When a neutral Au vacancy in AuCu3 [Pmmm] (32-atom cell, Au-rich) is calculated with DFT-PBEsol, the E_f is 1.36 eV.